DFT results

Y2TiNbSi2 (P-4m2, no. 115), neutral point defect Ti_{Nb}, 24-atom cell, μi = μi(pure element) by mBEEF (remark: doubtful: it includes the strain energy of another functional's geometry) -> formation enthalpy -0.18 eV
Ag4In5 (C2/m, no. 12) by DFT-HSE06 -> theoretical energy gap 0.00 eV
CsPdO6I (P312) by mTASK (remark: doubtful) -> mh* (harmonic average over directions) 4.033 m0
La2YLuO6 (R3), neutral La vacancy (site 1 of 2), 30-atom cell by BLYP -> total magnetic moment per cell 2.994 Bohr magnetons, largest on-site spin moment 0.437 Bohr magnetons
LiBa5Nb4O15 (R-3m, no. 166), point defect Sb_{Nb} (3-fold site), 1/4 substitution by DFT-PBEsol -> density of states within about 0.4 eV of the Fermi energy 0.150 states/eV per atom
ZrSn3S7Se (Pm, no. 6) by r2SCAN+D3(BJ) (remark: doubtful) -> mh* (harmonic average over directions) 0.496 m0
(100) La3Si2C2 surface (I4/mmm, no. 139), 3.8 Å thick layer by DFT (LDA) -> density of states within about 0.2 eV of the Fermi energy 0.808 states/eV per atom
CaAg6Al6 (C2/m, no. 12) by DFT-r2SCAN -> density of states within about 0.4 eV of the Fermi energy 0.269 states/eV per atom
RhPd5 (Cmmm), (010) surface, 11.6 Å film by r2SCAN+D3(BJ)-ATM -> electron work function 5.03 eV
(110) NaAuC2 surface (P4/mmm, no. 123), 13.1 Å thick layer by DFT (LDA) -> VBM depth below vacuum 5.61 eV
La2Pd3InSi4 (P-4m2), Ag substituting for Pd (5-fold site), 1 in 12 by r2SCAN+SOC -> density of states within about 0.4 eV of the Fermi energy 0.316 states/eV per atom
TiNiCu4Al2 (Pmmm, no. 47), neutral point defect Ni_{Ti}, 32-atom cell, μi = μi(pure element) by DFT-HSE06 (remark: doubtful: it includes the strain energy of another functional's geometry) -> formation enthalpy -0.10 eV
(110) Mg2Sc3Ni2 surface (Cmmm, no. 65), 10.8 Å thick layer by DFT-PBEsol -> electron work function 3.66 eV
TaNb5As3P3 (Imm2, no. 44), neutral point defect V_{P} (site 1 of 3), 48-atom cell, μi = μi(pure element) by PET-OMat-S (machine-learned potential) -> formation enthalpy 4.13 eV
Ta2MoGa2 (P4/mbm, no. 127) by DFT-PBEsol -> density of states within about 0.4 eV of the Fermi energy 0.376 states/eV per atom
(010) CaMg5Se6 surface (C2/m, no. 12), 11.7 Å thick layer by N12 (remark: doubtful: it includes the strain energy of another functional's geometry) -> specific surface energy 0.77 J m-2
(11-20) TlCdSbBr6 surface (P312, no. 149), 3.6 Å thick layer by DFT-r2SCAN -> specific surface energy 0.16 J m-2
ZrTiAs2Te2 (Imm2, no. 44), neutral point defect V_{Ti}, 30-atom cell, μi = μi(pure element) by DFT-r2SCAN -> formation enthalpy 4.42 eV
Hf5Mn4Ga (P4/mmm) by MACE-MPA-0 (machine-learned potential) -> E_f -0.25 eV atom⁻¹
Rb4ZrTiSb4 (I222, no. 23) by DFT-PBEsol -> polycrystalline shear modulus in the Voigt-Reuss-Hill approximation 6.09 GPa, E_VRH 16.35 GPa, maximum zone-centre vibrational frequency of the computational cell 283.8 cm⁻¹, formation energy referenced to the Ibam phases of Rb2TiSb2 and Rb2ZrSb2 2.644 meV/atom, isotropic Poisson ratio (VRH) 0.342, aggregate compressional wave velocity VP 2.537 km s⁻¹
(11-20) Hf4AuC2P surface (P-6m2, no. 187), 5.0 Å thick layer by DFT-HSE06 -> electron work function 3.73 eV
Pt2Cu3 (C2/m, no. 12) by DFT-r2SCAN -> lattice parameter a 8.264 Å, length of lattice vector b 3.789 Å, length of lattice vector c 5.856 Å
Sc2Ag3 (I4/mmm, no. 139), point defect Cd_{Ag} (next to 9 Ag and 5 Sc), 1/15 substitution by DFT-r2SCAN -> density of states within about 0.4 eV of the Fermi energy 0.636 states/eV per atom
Sc2Au3Ag, slab model of the (110) surface, ~12 Å thick, outermost Ag replaced by Li by DFT-r2SCAN -> electron work function 4.12 eV
KAl2NbO6 (C2/c, no. 15) by DFT-PBEsol -> lowest Γ-point phonon frequency excluding acoustic modes (imaginary reported as negative) 23.26 cm⁻¹
ScNiGe (Pnma, no. 62) by DFT (LDA) -> density of states within about 0.4 eV of the Fermi energy 0.535 states/eV per atom
(100) Rb2MnHgCl6 surface (Fm-3m, no. 225), 7.2 Å thick layer by DFT (LDA) (remark: not the ground state; doubtful: the run may have ended in a false, metastable or unconverged electronic or spin state) -> VBM depth below vacuum 6.13 eV
ZrTi4Ir (C2/m, no. 12) by DFT-PBEsol -> E_f -0.36 eV atom⁻¹
TiAgAl2 (P4mm, no. 99) by DFT-r2SCAN -> lattice parameter a 2.975 Å, length of lattice vector c 7.349 Å
Mg2Y3CrS8 (R-3m, no. 166), point defect As_{S} (next to 1 Mg and 3 Y), 1/16 substitution by DFT-r2SCAN -> theoretical ε(lowest unoccupied) − ε(highest occupied) 0.000 eV
Pt2Ag3 (R-3m, no. 166), point defect Zn_{Ag} (next to 6 Ag and 6 Pt), 1/21 substitution by DFT-r2SCAN -> substitution energy E_sub -0.70 eV
YCo4Sn6 (I-42m, no. 121) by PET-OMat-S (machine-learned potential) -> cell volume per atom 19.2 Å³ per atom